Formula, System, Method, Remark, ¹⁷O C_Q [MHz], η_Q
non-crystalline InGaZnO4, "O atom (bonded to 2 In and 1 Ga; 1.51 Å from the defect) at an O vacancy holding two H (charge +2; as one H on metal and a hydroxyl; the missing O was bonded to 2 In and 1 Zn; nearest metals In at 2.0 Å, In at 2.3 Å, Zn at 2.7 Å, Ga at 3.4 Å and Ga at 3.6 Å)", DFT-r2SCAN, such values missed their lab check; a learned potential made the glass; the structure isn't a minimum in HSE06, -3.01, 0.66